DFT results

With WC, we obtain for Zn2SO (Cm) (+3% shear, axes [001] and [100]) a mean electron effective mass of 0.16 m_e.